Simulation summary

A Cu dopant on a Ga site in α-GaN (charge -1, spin 1/2, about Cs symmetry, nucleus: Cu with 4 N at 1.96 to 2.05 Å, part of the defect and with the most spin) was studied in DD-PBE0 on HSE06 geometries (remark: transition-metal guests' couplings missed their lab check; the orbital term is left out, and may be large), where its dipolar ⁶³Cu hyperfine coupling A_dip (A∥ = A_iso + 2A_dip) equals 260 MHz.
A Cu dopant on an In site in bixbyite In2O3 in Ia-3 (charge +1, spin 3/2, on the In site with 6 O at a mean 2.18 Å, about C1 symmetry, nucleus: Cu with 6 O at 1.99 to 2.08 Å, part of the defect and with the most spin) was studied in DD-PBE0 on HSE06 geometries (remark: transition-metal guests' couplings missed their lab check; the ground state is unsure; the orbital term is left out, and may be large), where its dipolar ⁶³Cu hyperfine coupling A_dip (A∥ = A_iso + 2A_dip) equals -14.7 MHz.
Within PBEsol on HSE06 geometries, Cu on Ge's site in rutile GeO2 in P42/mnm (charge -1, spin 1, about D2h symmetry, nucleus: Cu with 6 O at 1.94 to 1.96 Å, part of the defect and with the most spin) (remark: transition-metal guests' couplings missed their lab check; the orbital term is left out, and may be large) is found to have a dipolar ⁶³Cu hyperfine coupling A_dip (A∥ = A_iso + 2A_dip) of -11.6 MHz.
Within PBEsol on HSE06 geometries, a Cu dopant on a Si site in sinoite (Si2N2O) (charge -2, spin 1/2, about C1 symmetry, nucleus: Cu with 1 O at 1.85 Å and 3 N at 1.89 to 2.02 Å, part of the defect and with the most spin) (remark: transition-metal guests' couplings missed their lab check; the orbital term is left out, and may be large) is found to have a dipolar ⁶³Cu hyperfine coupling A_dip (A∥ = A_iso + 2A_dip) of 171 MHz.
Within r²SCAN on HSE06 geometries, Cu on Hf's site in HfZrO4 in Pc (polar orthorhombic phase, Hf and Zr in alternate (001) planes, charge -2, spin 1/2, about C1 symmetry, nucleus: Cu with 5 O at 1.99 to 2.21 Å, part of the defect and with the most spin) (remark: transition-metal guests' couplings missed their lab check; the orbital term is left out, and may be large) is found to have a dipolar ⁶³Cu hyperfine coupling A_dip (A∥ = A_iso + 2A_dip) of -261 MHz.
Within hybrid DFT (HSE06), a Cu dopant on a Zn site neighboring a vacancy on the Zn sublattice in wurtzite ZnO in P63mc (charge +1, spin 2, about C1 symmetry, nucleus: Cu with 4 O at 1.82 to 1.94 Å, part of the defect and with the most spin) (remark: transition-metal guests' couplings missed their lab check; the ground state is unsure; sensitive to the k-mesh; the orbital term is left out, and may be large) is found to have a dipolar ⁶³Cu hyperfine coupling A_dip (A∥ = A_iso + 2A_dip) of -19.7 MHz.
Interstitial Cu in α-quartz SiO2 in P3221 (charge +2, spin 1/2, about C1 symmetry, nucleus: Cu with 4 O at 1.89 to 2.26 Å, part of the defect and with the most spin) was studied in DD-PBE0 on HSE06 geometries (remark: transition-metal guests' couplings missed their lab check; the orbital term is left out, and may be large), where its dipolar ⁶³Cu hyperfine coupling A_dip (A∥ = A_iso + 2A_dip) equals 324 MHz.